Calculated properties

According to r2SCAN, CaLaRu2Rh2 (space group Imm2) has a crystallographic density Dx of 8.85 g/cm^3, a ΔE vs. competing phases of 89 meV/atom, a cohesive energy Ec of 5.22 eV/atom and a total density of states (TDOS) at EF of 0.90 per eV per atom.
When CuCr2Se4 (Fd-3m) is measured, the density is 5.818 g/cm³ (spinel, ceramic, X-ray density). According to r2SCAN, spinel CuCr2Se4 has a crystallographic density Dx of 5.75 g/cm^3, a ΔE vs. competing phases of -40 meV/atom, a cohesive energy Ec of 3.71 eV/atom and a total density of states (TDOS) at EF of 0.34 per eV per atom.
Experiment gives Ag3AsO4 (P-43n) a density of 6.657 g/cm³. At the r2SCAN level, silver arsenate (Ag3AsO4) (space group P-43n) shows a crystallographic density Dx of 6.64 g/cm^3, a ΔE vs. competing phases of 9 meV/atom and a cohesive energy Ec of 3.60 eV/atom.
At the PBE level, ErIrSi3 (space group I4mm) shows a crystallographic density Dx of 8.63 g/cm^3, a ΔE vs. competing phases of 2 meV/atom and a total density of states (TDOS) at EF of 0.26 per eV per atom.
At the PBE level, YGaF6 (space group P-31c) shows a crystallographic density Dx of 3.72 g/cm^3, a ΔE vs. competing phases of 16 meV/atom and a cohesive energy Ec of 5.07 eV/atom.
At the r2SCAN level, BaCaSn (space group Pnma) shows a crystallographic density Dx of 4.30 g/cm^3, a ΔE vs. competing phases of -58 meV/atom and a cohesive energy Ec of 3.29 eV/atom.
According to r2SCAN, Mn4H7 (space group P-43m) has a crystallographic density Dx of 5.09 g/cm^3, a ΔE vs. competing phases of -17 meV/atom, a cohesive energy Ec of 2.72 eV/atom and a total density of states (TDOS) at EF of 0.18 per eV per atom.
According to r2SCAN, CsTiTe2 (space group C2/c) has a crystallographic density Dx of 4.23 g/cm^3, a ΔE vs. competing phases of -26 meV/atom and a cohesive energy Ec of 3.59 eV/atom.
At the r2SCAN level, Nb2Ni2In (space group Cmmm) (without spin polarization) shows a crystallographic density Dx of 9.02 g/cm^3, a cohesive energy Ec of 5.08 eV/atom and a total density of states (TDOS) at EF of 0.573 per eV per atom.
According to r2SCAN, Pt2Sn3 (space group P63/mmc) has a crystallographic density Dx of 10.51 g/cm^3, a cohesive energy Ec of 4.68 eV/atom and a total density of states (TDOS) at EF of 0.33 per eV per atom.
When MgP4 (P21/c) is measured, the density is 2.56 g/cm³ (CdP4 type, powder, directly measured density). At the r2SCAN level, MgP4 (space group P21/c) shows a crystallographic density Dx of 2.49 g/cm^3, a ΔE vs. competing phases of -111 meV/atom and a cohesive energy Ec of 3.45 eV/atom.
At the r²SCAN+D3 level, HgAuSCl (space group Pbcm) shows a crystallographic density Dx of 7.64 g/cm^3 and a ΔE vs. competing phases of 42 meV/atom.
According to PBE, Tl2HgO2F4 (space group Ccce) has a crystallographic density Dx of 8.93 g/cm^3, a ΔE vs. competing phases of 36 meV/atom, a cohesive energy Ec of 2.90 eV/atom and a total density of states (TDOS) at EF of 0.08 per eV per atom.
According to PBE, CoCrO3 (space group R32) has a crystallographic density Dx of 5.73 g/cm^3, a ΔE vs. competing phases of 31 meV/atom and a cohesive energy Ec of 5.19 eV/atom.
At the r2SCAN level, AgZrF6 (space group P-1) shows a crystallographic density Dx of 4.21 g/cm^3, a ΔE vs. competing phases of 70 meV/atom and a cohesive energy Ec of 4.69 eV/atom.
At the PBE level, Rb3Tl2Gd3O8 (space group R3m) shows a crystallographic density Dx of 7.17 g/cm^3, a ΔE vs. competing phases of 37 meV/atom and a cohesive energy Ec of 4.76 eV/atom.